We ran rev-vdW-DF2//r2SCAN+rVV10 on the reaction Si(nPr)(OMe)3 → Si(nPr)(OMe)2* + OMe* (Si(nPr)(OMe)3 = trimethoxy(propyl)silane) on Co(0001) (clean surface) (1.47 nm² cell) (remark: r2SCAN+rVV10 missed its lab check on barriers; a higher saddle may lie on the way; a lower path may exist) and found that its barrier height measured from the adsorbed state is 0.93 eV and its energy of the transition state with respect to the separated reactants is -0.24 eV.

We ran r2SCAN+rVV10 on bis(cyclopentadienyl)ruthenium adsorbed on disordered RuO2 adlayer on Ru(0001) with surface OH coverage of 3.8 per nm² (model of native RuOx on Ru) (1.57 nm² cell) (remark: one patch of a glass that a learned potential made) and found that its closest Ru···H contact, Ru of the molecule to H of the surface is 2.52 Å and its Bader net charge of the adsorbate is 0.14 e.

When the reaction Ru(dmbd)(CO)3 → RuC9H10O3* (in which the surface's Si-N bond parts; Ru(dmbd)(CO)3 = tricarbonyl(2,3-dimethylbutadiene)ruthenium) on amorphous Si3N4 with 4.3 × 10¹⁴ F/cm² and 4.3 × 10¹⁴ NH/cm² (1.16 nm² cell, gas at 10 Pa) is calculated with transition-state theory on r2SCAN+rVV10 (remark: this method missed its lab check on sticking probabilities; its edge-sharing tetrahedra may be unusually reactive; one patch of a glass that a learned potential made; the slab has a lower form; with estimated vibrations), the log10(A / s⁻¹) for the reaction from the adsorbed state at 250 °C is 11.4 and the common logarithm of the forward reaction rate coefficient (per second, from the adsorbed state) at 250 °C is -8.0.

When the reaction Ge-H* + MoCl5 → Ge-MoCl4* + HCl on Ge(100)-(2×1), with one H on each dimer atom (1.28 nm² cell, gas at 10 Pa) is calculated with transition-state theory on rev-vdW-DF2//r2SCAN+rVV10 (remark: this method missed its lab check on sticking probabilities; an electron probably moves on adsorption), the Arrhenius activation energy of the reaction from the adsorbed state at 250 °C is 0.48 eV and the common logarithm of the forward reaction rate coefficient (per second, from the adsorbed state) at 250 °C is 8.6.

We ran r2SCAN+rVV10 on the reaction [C4H9S]* + MoO2Cl2 → Cl* + [C4H9S]MoO2Cl at a full inhibitor layer of butanethiol (bound by BuSH + OH* → C4H9S* + H2O; 5.8 per nm²), less one molecule per cell, on hydroxylated hexagonal La2O3(0001), with 10.0 OH per nm² (1.20 nm² cell) (remark: not checked against measurements; from a constrained structure, not a true saddle; other bonds change too; the products lie above the transition state; the slab has a lower form; the surface has many forms, and lower ones may exist) and found that its energy of the transition state with respect to the separated reactants is -0.51 eV.

We ran r2SCAN+rVV10 on the reaction HfCl4 → HfCl3* + Cl* at a full inhibitor layer of 1,2,4-triazole (bound by triazole + OH* → C2H2N3* + H2O; 4.2 per nm²) on amorphous HfO2 with 6.7 OH per 100 Å² of surface (1.19 nm² cell) (remark: one patch of a glass that a learned potential made) and found that its transition-state Bader charge of the reacting O atom is -1.40 e and its transition-state Bader charge of the reacting Cl atom is -0.70 e.

When the reaction Ru(EtCp)2 → C14H17Ru* + H* (by C-H scission; Ru(EtCp)2 = bis(ethylcyclopentadienyl)ruthenium) at a full inhibitor layer of benzenethiol (bound by PhSH → C6H5S* + ½ H2; 1.9 per nm²), less one molecule per cell, on bare Ru(0001) (1.57 nm² cell) is calculated with rev-vdW-DF2//r2SCAN+rVV10 (remark: not checked against measurements; an unconfirmed saddle; the inhibitors move aside, over an unknown barrier), the energy of the transition state with respect to the separated reactants is -1.17 eV, the barrier height measured from the adsorbed state is 0.65 eV and the inhibitor-induced shift in transition-state energy (inhibited minus uninhibited surface, each at its best site) is 0.67 eV.

We ran transition-state theory on rev-vdW-DF2//r2SCAN+rVV10 on the reaction MoH2(C5H5)* + H2 → MoH3(C5H5)* + H* (with that H on an atom that held the fragment) on amorphous WO3 with 4.1 OH per nm² (a model of tungsten's native oxide), carrying the product of O-H* + MoCp2H2 → O-MoH2(C5H5)* + CpH (1.46 nm² cell, gas at 10 Pa) (remark: not checked against measurements; a higher saddle may lie on the way; an unconfirmed saddle; its electronic state is in doubt; one patch of a glass that a learned potential made) and found that its log10 of the reverse rate constant in s⁻¹ at 250 °C is 4.7.

We ran transition-state theory on r2SCAN+rVV10 on the reaction [C4H9S]* + RuCpEt(CO)2 → [C4H9S]Ru(C5H5)Et(CO)* + CO (RuCpEt(CO)2 = dicarbonyl(cyclopentadienyl)(ethyl)ruthenium) at a full inhibitor layer of butanethiol (bound by BuSH → C4H9S* + ½ H2; 5.6 per nm²) on clean (100) surface of TiN (1.78 nm² cell, gas at 10 Pa) (remark: not checked against measurements; from a constrained structure, not a true saddle; its electronic state is in doubt; the reference layer relaxed to a lower form; with estimated vibrations) and found that its Arrhenius activation energy of the reaction from the adsorbed state at 250 °C is 5.20 eV, its log10(A / s⁻¹) for the reaction from the adsorbed state at 250 °C is 12.0 and its common logarithm of the forward reaction rate coefficient (per second, from the adsorbed state) at 250 °C is -38.1.

We ran r2SCAN+rVV10 on a full inhibitor layer of 3-hexyne (bound by hexyne → C6H9* + ½ H2) on bare cubic TaN(100), distorted (1.54 nm² cell, 3.2 molecules per nm²) (remark: its electronic state is in doubt) and found that its Φ is 3.27 eV.

When the reaction Ta(NtBu)(NMe2)3 → C10H26N4Ta* + H* (by C-H scission; Ta(NtBu)(NMe2)3 = (tert-butylimido)tris(dimethylamido)tantalum) at a full inhibitor layer of aniline (bound by aniline → C6H6N* + ½ H2; 2.7 per nm²) on W(110) (clean surface) (1.48 nm² cell, gas at 10 Pa) is calculated with transition-state theory on r2SCAN+rVV10 (remark: not checked against measurements; a product has no bond to the surface, and might desorb; an unconfirmed saddle; assumes that the H is carried off; the inhibitors move aside, over an unknown barrier; with estimated vibrations), the common logarithm of the net per-site reaction rate in s⁻¹ at 150 °C, competition from other reactions ignored is -7.4, the common logarithm of the net per-site reaction rate in s⁻¹ at 250 °C, competition from other reactions ignored is -7.3 and the common logarithm of the net per-site reaction rate in s⁻¹ at 350 °C, competition from other reactions ignored is -7.2.

When the reaction Ru(cymene)(chd·H)* + H2 → RuH(cymene)* + chd·H2 on hydroxylated monoclinic ZrO2(-111), with 4.5 bridging OH per nm², carrying the product of O-H* + Ru(cymene)(chd) → O-Ru(cymene)(chd·H)* (1.33 nm² cell) is calculated with HSE06-D3(BJ)//r2SCAN+rVV10 (remark: not checked against measurements), the final-state energy with products adsorbed, relative to reactants at infinite separation is 0.26 eV, the net reaction energy with reactants and products at infinite separation is 1.32 eV and the product desorption energy is 1.05 eV.